Calculated properties

At the HSE06 level, hexagonal ZrVP (P6̄2m) shows a density of states within about 0.2 eV of the Fermi level of 0.176 states/eV per atom, a spin polarisation near the Fermi level of -48.19 % and a largest spin moment on one atom of 1.669 μB.
According to PBEsol, cubic Y₂ZnAl (Fm3̄m) has a density of states within about 0.2 eV of the Fermi level of 0.635 states/eV per atom, a mean Fermi velocity of 3.547 10⁵ m/s, a Drude plasma energy (mean over directions) of 3.256 eV and a resistivity times mean free path, ρλ (mean over directions) of 19.52 10⁻¹⁶ Ω m².
At the r2SCAN level, trigonal tantalum disulphide (P3̄m1) (on the lattice of TaSe2) shows a density of states within about 0.2 eV of the Fermi level of 0.613 states/eV per atom and a mean Fermi velocity of 4.747 10⁵ m/s.
At the HSE06 level, orthorhombic Y₂HfTi₃Ir₄ (C222) (+0.8% uniaxial strain along [100]) shows a density of states within about 0.2 eV of the Fermi level of 0.731 states/eV per atom, an energy relative to the unstrained cell of 0.604 meV/atom and a uniaxial stress, positive in tension of 1.201 GPa.
According to r2SCAN+rVV10, ScCoFeGe2 (I-4m2) (-0.75% biaxial strain in the (001) plane) has a density of states within about 0.2 eV of the Fermi level of 0.537 states/eV per atom, an energy relative to the unstrained cell of 1.462 meV/atom and a mean in-plane stress, positive in tension of -1.977 GPa.
At the TM level, cubic Ca₃GaO (Pm3̄m) shows a density of states within about 0.2 eV of the Fermi level of 0.694 states/eV per atom.
According to r2SCAN, tetragonal dinickel boride (I4/mcm) (-1.2% uniaxial strain along [001]) has a density of states within about 0.2 eV of the Fermi level of 0.592 states/eV per atom, an energy relative to the unstrained cell of 1.190 meV/atom and a uniaxial stress, positive in tension of -3.694 GPa.
According to HISS, trigonal Nb₄CN₃ (P3̄m1) has a density of states within about 0.2 eV of the Fermi level of 0.191 states/eV per atom.
According to SCAN, trigonal LaGaSi₂ (P3̄m1) has a density of states within about 0.2 eV of the Fermi level of 0.393 states/eV per atom.
At the AM05 level, TiAu2 (I4/mmm) (-2.4% biaxial strain in the (100) plane) shows a density of states within about 0.2 eV of the Fermi level of 0.650 states/eV per atom, a mean Fermi velocity of 1.915 10⁵ m/s, a spin polarisation near the Fermi level of 14.29 % and a largest spin moment on one atom of 0.168 μB.
At the PBEsol level, trigonal HfMoInN (P3̄m1) shows a density of states within about 0.2 eV of the Fermi level of 0.597 states/eV per atom, a shear modulus (Hill average) of 67.39 GPa, a Young's modulus (Hill average) of 178.2 GPa, an elastic constant C11 of 232.9 GPa, an elastic constant C12 of 143.9 GPa and an elastic constant C13 of 120.0 GPa.
At the r2SCAN level, orthorhombic MoCo₂ (Immm) (+3% biaxial strain in the (001) plane, other dimensions held) shows a density of states within about 0.2 eV of the Fermi level of 0.741 states/eV per atom, a mean Fermi velocity of 3.624 10⁵ m/s, a spin polarisation near the Fermi level of -29.74 %, a largest spin moment on one atom of 1.539 μB, an energy relative to the unstrained cell of 31.38 meV/atom and a mean in-plane stress, positive in tension of 12.88 GPa.
At the optB88-vdW level, cubic Li₂RhGa (F4̄3m) shows a density of states within about 0.2 eV of the Fermi level of 0.339 states/eV per atom and a mean Fermi velocity of 7.559 10⁵ m/s.
At the HSE06 level, tetragonal Ba₅In (P4/mmm) (-1.2% biaxial strain in the (100) plane) shows a density of states within about 0.2 eV of the Fermi level of 1.188 states/eV per atom, an energy relative to the unstrained cell of 1.420 meV/atom and a mean in-plane stress, positive in tension of -0.299 GPa.
According to rVV10, trigonal Pt₃SSe₅ (P3m1) has a density of states within about 0.2 eV of the Fermi level of 0.261 states/eV per atom.
According to HSE06, orthorhombic MoPt (Pmma) (-0.8% biaxial strain in the (010) plane) has a density of states within about 0.2 eV of the Fermi level of 0.408 states/eV per atom, a mean Fermi velocity of 5.612 10⁵ m/s, an energy relative to the unstrained cell of 4.147 meV/atom and a mean in-plane stress, positive in tension of -5.739 GPa.
According to r2SCAN, tetragonal AuAg₂Zn (P4/mmm) (on the lattice of AuCu2Zn) has a density of states within about 0.2 eV of the Fermi level of 0.251 states/eV per atom and a mean Fermi velocity of 11.77 10⁵ m/s.
At the r2SCAN+rVV10 level, cubic MnPd₂Pb (Fm3̄m) (on the lattice of MnPd2Sn) shows a density of states within about 0.2 eV of the Fermi level of 0.384 states/eV per atom, a mean Fermi velocity of 8.118 10⁵ m/s, a spin polarisation near the Fermi level of -6.89 % and a largest spin moment on one atom of 4.264 μB.
At the r2SCAN level, orthorhombic Nb₅Mo (Cmmm) shows a density of states within about 0.2 eV of the Fermi level of 1.185 states/eV per atom.
At the HISS level, WV4C5 (P-6m2) shows a density of states within about 0.2 eV of the Fermi level of 0.654 states/eV per atom.
According to LDA, tetragonal ZrRhCuSi₂ (I4̄m2) has a density of states within about 0.2 eV of the Fermi level of 0.510 states/eV per atom.
According to r2SCAN, SrMg3Cu2 (P6/mmm) has a density of states within about 0.2 eV of the Fermi level of 0.527 states/eV per atom, a Drude plasma energy (mean over directions) of 5.893 eV, a Drude plasma energy (in the basal plane) of 5.152 eV, a Drude plasma energy (along c) of 7.148 eV, a resistivity times mean free path, ρλ (mean over directions) of 11.36 10⁻¹⁶ Ω m² and a resistivity times mean free path, ρλ (in the basal plane) of 13.88 10⁻¹⁶ Ω m².
At the WC level, trigonal Ta₂ZrTiN₄ (P3m1) shows a density of states within about 0.2 eV of the Fermi level of 0.360 states/eV per atom.
According to LDA (VWN), trigonal BaLaNi₂As₂ (P3̄m1) has a density of states within about 0.2 eV of the Fermi level of 0.471 states/eV per atom.
At the PBEsol level, tetragonal AgTi₄ (I4/mmm) (+4.5% shear strain between [100] and [001]) shows a density of states within about 0.2 eV of the Fermi level of 1.251 states/eV per atom, an energy relative to the unstrained cell of 7.114 meV/atom and a shear stress of 3.086 GPa.
According to HISS, FeCoNi2 (P4/mmm) (+1% biaxial strain in the (001) plane) (remark: doubtful: it relaxed to a cell whose proportions differ from the given one's by over 8%) has a density of states within about 0.2 eV of the Fermi level of 0.353 states/eV per atom, a spin polarisation near the Fermi level of -50.13 %, a largest spin moment on one atom of 3.454 μB, an energy relative to the unstrained cell of 1.099 meV/atom and a mean in-plane stress, positive in tension of 1.217 GPa.
According to PBEsol, trigonal HfMo₂SiC₄ (P3m1) (on the lattice of TiMo2SiC4) has a density of states within about 0.2 eV of the Fermi level of 0.215 states/eV per atom.
At the HSE06 level, Li5AgCu4 (Cmmm) shows a density of states within about 0.2 eV of the Fermi level of 0.269 states/eV per atom.
At the optPBE-vdW level, tetragonal V₃Cr (P4/mmm) (on the lattice of Ta3Cr) (remark: doubtful) shows a density of states within about 0.2 eV of the Fermi level of 1.846 states/eV per atom, a mean Fermi velocity of 2.576 10⁵ m/s, a spin polarisation near the Fermi level of 3.32 % and a largest spin moment on one atom of 1.511 μB.
At the optB88-vdW level, NiSn (P213) shows a density of states within about 0.2 eV of the Fermi level of 0.495 states/eV per atom.
According to HSE06, tetragonal YHfZn₄ (P4/mmm) has a density of states within about 0.2 eV of the Fermi level of 0.450 states/eV per atom.
According to HISS, tetragonal Y₂PtAu (P4/mmm) (remark: doubtful) has a density of states within about 0.2 eV of the Fermi level of 0.435 states/eV per atom and a mean Fermi velocity of 8.513 10⁵ m/s.